Computed values

With r2SCAN+rVV10, we obtain for the TiB2/o-HfO2/TiB2 stack in short circuit ((001)-oriented Pca2_1 film, B-terminated (0001) electrodes) (8 cation planes thick, AlB2-type TiB2 strained to fit the film, abrupt single-domain model, polarization counted from cubic fluorite, at the interface that the polarization points toward) (remark: not checked against measurements; the film reconstructed here) a 2D density of Hf(film)···Ti(electrode) close contacts of 7.6 per nm², a d_min(Hf_film–Ti_electrode) of 3.61 Å and a mean contact distance between the film's hafnium and the electrode's titanium atoms of 3.83 Å.